{"compound": "GaF₃(011̄2) (5-fold-coordinated site)", "system": "ligand transfer F* + Ga(CH3)3 → CH3* + GaF(CH3)2, which hands CH3 to a top Ga atom (originally bonded to 5 F), cell area 2.01 nm²", "method": "ωB97M-V//r2SCAN+rVV10", "remark": "not checked against measurements", "energy of the most strongly bound state found (relative to the separated reactants) [eV]": -2.56, "reaction energy (from the most strongly bound state found to the separated products) [eV]": 2.76}
{"compound": "m-ZrO₂(1̄11) fluorinated to 18.0 F per nm²", "system": "ligand transfer F* + Sn(acac)2 → acac* + SnF(acac), which hands acac to a top Zr atom (originally bonded to 5 F and 3 O), cell area 1.33 nm²", "method": "r2SCAN+rVV10", "remark": "not checked against measurements; the starting site has a lower form; the surface is metastable, as it has a lower form", "energy of the most strongly bound state found (relative to the separated reactants) [eV]": -2.62, "reaction energy (from the most strongly bound state found to the separated products) [eV]": 1.94}
{"compound": "alpha-AlF₃ (011̄2), 5-fold coordinated site", "system": "ligand transfer F* + SiBr4 → Br* + SiFBr3, which hands Br to a top Al atom (originally bonded to 5 F), cell area 1.92 nm²", "method": "ωB97M-V//r2SCAN+rVV10", "remark": "not checked against measurements", "energy of the most strongly bound state found (relative to the separated reactants) [eV]": -1.30}
{"compound": "LaF₃(0001) surface", "system": "ligand transfer F* + BCl3 → Cl* + BFCl2, which hands Cl to a top La atom (originally bonded to 9 F), cell area 1.33 nm²", "method": "ωB97M-V//r2SCAN+rVV10", "remark": "not checked against measurements", "energy of the most strongly bound state found (relative to the separated reactants) [eV]": -2.21, "reaction energy (from the most strongly bound state found to the separated products) [eV]": 1.38}